Calculated properties

Crystal  Symmetry  Functional  Remark  Formation energy [eV/atom]
CuFe₃Ni₃  R3m, no. 160  mBEEF  doubtful: it includes the strain energy of another functional's geometry  0.0
CaIr₂Sn₇  I4/mmm, no. 139  PBEsol  -  -0.3
FeIr2Al4  P4/mmm  MACE-MPA-0 (machine-learned potential)  -  -0.7
Ti₂NbTe₄  C2/m, no. 12  r2SCAN  doubtful: it includes the strain energy of another functional's geometry  -0.7
Au₆NiBi  P4/mmm, no. 123  r2SCAN  -  0.1
Ag₃VTe₄  P4̄3m, no. 215  r²SCAN+SOC  -  -0.2
TaNb2MoS8  Pmm2  LDA  doubtful: it includes the strain energy of another functional's geometry  -1.2
Li₂CdSiS₄  I4̄2m, no. 121  PBEsol  -  -1.0
C₄Se₆  P2₁/c, no. 14  r²SCAN+D3(BJ)  doubtful: it relaxed to a cell whose proportions differ from the given one's by over 8%  0.5
CsClF2  P63/mmc  PET-MAD-S 1.6 (machine-learned potential)  -  -1.8
Ru2Cu3PtAl6  P4/mmm  TPSS  doubtful: it includes the strain energy of another functional's geometry  -0.5
Nb₄C₃P  R3̄m, no. 166  WC  doubtful: it includes the strain energy of another functional's geometry  -0.7
In₅AlP₄Sb₂  P3m1, no. 156  HSE06  doubtful: it includes the strain energy of another functional's geometry  -0.3
NbMoMgC  P-3m1  PBEsol  -  -0.2
Nb₅MoC₃N₃  P3m1, no. 156  PBEsol  -  -0.8
Fe₄ZnGaN₂  P6̄m2, no. 187  r²SCAN+rVV10  -  0.0
Zr6AuBi2  P-62m  LAK  doubtful: it includes the strain energy of another functional's geometry  -0.3
Pd₂CoSn  F4̄3m, no. 216  rev-vdW-DF2  doubtful: it includes the strain energy of another functional's geometry  -0.2
Pd₅Au  P4/mmm, no. 123  PET-OMAD-S (machine-learned potential)  -  0.0
C₈H₁₄O₆S₂  P1̄, no. 2  LDA  doubtful: it includes the strain energy of another functional's geometry  -0.6
CaNaAuGeS₄  C2, no. 5  HSE06  doubtful: it includes the strain energy of another functional's geometry  -1.0
V₄MnIr₅  P4/mmm, no. 123  PBEsol  -  -0.4
Cd₂Hg₂SSe₃  R3m, no. 160  WC  doubtful: it includes the strain energy of another functional's geometry  -0.4
CaTeSe2  P4mm  LDA  -  -0.9
Ni₂AuSn  Amm2, no. 38  vdW-DF-cx  doubtful: it includes the strain energy of another functional's geometry  0.0
Ca6IrO  P-31m  PBEsol  -  -0.7
In₄SnSb₂Se  I4̄2m, no. 121  MACE-MPA-0 (machine-learned potential)  -  -0.2
HfMoS₂Te₂  P6̄m2, no. 187  r²SCAN+rVV10  -  -0.7
VMnGaC  P-3m1  HSE06  doubtful: it includes the strain energy of another functional's geometry  -0.2
Ti₂Co₃NiSi₄  C222, no. 21  WC  doubtful: it includes the strain energy of another functional's geometry  -0.7
Sc4PAsBi2  P2/m  PBEsol  -  -1.1
SnGe₄C  P3m1, no. 156  PBEsol  -  0.5